compound & symmetry & system & experiment & theory & remark & electrical resistivity at 300 K [μΩ cm] \\
\hline
intermetallic Y$_3$In & P4/mmm & - & - & DFT-r2SCAN & - & 86.5 \\
YZnGa3 & I4mm & - & - & DFT-PBEsol & - & 25.4 \\
La2Cu3Si & Pmm2 & - & - & DFT-PBEsol & - & 52.4 \\
Sc2S & P4/nmm & - & - & DFT-PBEsol & - & 63.7 \\
strontium gold germanide SrAu$_2$Ge$_2$ & I4/mmm & - & - & DFT-r2SCAN & - & 23.9 \\
MoNb$_3$CN$_2$ & Imm2 & - & - & DFT-PBEsol & - & 31.4 \\
intermetallic SrZn$_2$Ag$_3$ & P6/mmm & at the lattice parameters of SrMg$_2$Ag$_3$ & - & DFT-PBEsol & - & 13.3 \\
intermetallic BaPdCuGa & R3m & - & - & DFT-PBEsol & - & 30.0 \\
tungsten titanium nitride W$_4$TiN$_5$ & P$\bar{6}$m2 & - & - & DFT-PBEsol & - & 62.6 \\
intermetallic PtAu & P4/nmm & - & Au0.5Pt0.5 (alloy): resistivity = 43.5 μΩ cm (quenched single-phase solid solution, approximate maximum near 50% Au) & DFT-r2SCAN & - & 10.1 \\
strontium silver gallium silicide SrAg$_2$GaSi & I4mm & - & - & DFT-r2SCAN & - & 15.4 \\
intermetallic RhPt$_3$ & I4/mmm & - & - & DFT-r2SCAN & - & 12.8 \\
rock-salt ZrN & Fm-3m & +1.6% biaxial strain in the (110) plane & unstrained ZrN (cubic, Fm-3m): resistivity = 21.1 μΩ cm & DFT-PBEsol & - & 12.5 \\
scandium oxide Sc$_6$O & P$\bar{3}$1m & - & - & DFT-PBEsol & - & 56.2 \\
NbZr$_3$Si$_2$C$_2$ & P3m1 & - & - & DFT-PBEsol & - & 45.6 \\
intermetallic BaSrPt$_2$Ga$_2$ & P$\bar{3}$m1 & - & - & DFT-r2SCAN & - & 32.8 \\
ZrCu6Al & P4/mmm & on the lattice of ZrNi6Al & - & DFT-PBEsol & - & 36.3 \\
intermetallic TaPtRhZn & I$\bar{4}$m2 & - & - & DFT-PBEsol & - & 26.1 \\
zinc zirconium nitride ZnZr$_2$N & R$\bar{3}$m & - & - & DFT-r2SCAN & - & 38.8 \\
zirconium niobium titanium silicide ZrNbTi$_2$Si$_4$ & Pm & - & - & DFT-PBEsol & - & 33.0 \\
ZrNbVN3 & P-3m1 & - & - & DFT-r2SCAN & - & 52.6 \\
tantalum titanium silicide TaTiSi$_4$ & C2/m & - & - & DFT-PBEsol & - & 17.2 \\
Au2AgIn & P4/mmm & - & - & DFT-PBEsol & doubtful & 9.5 \\
Ga$_3$SbTe$_2$ & P$\bar{3}$m1 & - & - & DFT-PBEsol & - & 16.5 \\
intermetallic HfNbCu & P4/nmm & - & - & DFT-PBEsol & - & 23.3 \\
intermetallic Sr$_2$Ag$_3$In & Cm & at the lattice parameters of Ba$_2$Ag$_3$In & - & DFT-r2SCAN & - & 60.3 \\
hafnium zirconium vanadium nitride HfZr$_2$VN$_4$ & P3m1 & - & - & DFT-PBEsol & - & 63.8 \\
intermetallic Zr$_2$AuAg & Pmmm & - & - & DFT-r2SCAN & - & 27.3 \\
intermetallic TiPt$_3$ & I4/mmm & - & - & DFT-r2SCAN & - & 19.9 \\
intermetallic W$_2$RuNi & I4/mmm & - & - & DFT-PBEsol & - & 10.3 \\
intermetallic TiRh$_4$Zn$_2$Mg & P4/mmm & at the lattice parameters of TiRh$_4$Zn$_2$Al & - & DFT-PBEsol & - & 9.1 \\
MoWGe$_2$Si$_2$ & Cm & - & - & DFT-PBEsol & - & 19.0 \\